Computed values

Task: estimate the DFT-r2SCAN result for B33 PdZr.
Answer: interband imaginary permittivity ε″ at 3 eV 11 and interband imaginary permittivity ε″ at 5 eV 10